amorphous SiO₂ surface model (OH coverage = 4.1 nm⁻²), band of the rock of CH3 bonded to N (mixed with the rock of CH3 bonded to C; the higher in wavenumber of 2 such; 2 modes per cell) at the reacting site before the step (O)2Hf(NEtMe)2* + H2O → (O)2Hf(NEtMe)(OH)* + HNEtMe (earlier: Hf(NEtMe)4 binds at O-H and loses NEtMe as HNEtMe, then the grafted group loses NEtMe as HNEtMe to another O-H), 1.5 nm² cell; r2SCAN+rVV10 (remark: not checked against measurements; one small patch, and a learned potential made the glass); infrared intensity per cell for polarization perpendicular to the surface 31 km/mol
HfO₂(1̄11) (monoclinic, hydroxylated, terminal OH 2.3/nm², bridging OH 2.3/nm²), band of the symmetric C-H stretch of CH2 bonded to C and Ga (one mode per cell) at the reacting site after the step O-H* + GaEt3 → O-GaEt2* + C2H6, 1.3 nm² cell; GGA-PBEsol (remark: not checked against measurements; the product may have lower forms; rough, from few k-points); IR intensity per cell summed over both in-plane directions 28 km/mol
β-Si3N4(0001) with 6.0 NH2 and 6.0 NH per nm², band of the bend of CH bonded to two C (mixed with the C-C stretch of CH bonded to two C; the 4th highest in wavenumber of 9 such; one mode per cell) at the reacting site after the step N-H* + SiPh(OMe)3 → N-SiPh(OMe)2* + MeOH, 1.5 nm² cell; GGA-PBEsol (remark: not checked against measurements; the product may have lower forms); infrared intensity per cell for polarization perpendicular to the surface 1.2 km/mol
(110)-oriented silicon with hydrogen surface termination outside the reaction site, band of the bend of SiH bonded to Ge and two Si (2 modes per cell) beside the reacting site before the step SiH3CH3(g) → SiH2CH3* + H* (at two bonded surface atoms (bare Ge and bare Ge)), 1.3 nm² cell; GGA-PBEsol (remark: not checked against measurements); infrared intensity per cell for polarization perpendicular to the surface 0.9 km/mol
bare (0001)-oriented Ru, band of the in-plane vibration of H bonded to three Ru (the higher in wavenumber of 2 such; one mode per cell) at the reacting site after the step OMe* → H2C=O* + H* (earlier: OMe is adsorbed alone), 1.0 nm² cell; r2SCAN+rVV10 (remark: not checked against measurements; the product may have lower forms); infrared intensity per cell for polarization perpendicular to the surface 0.2 km/mol